CuHg2BSe4 (No. 82) was studied in BSE on r2SCAN, where its B K-edge linear dichroism equals 2.70 Mb.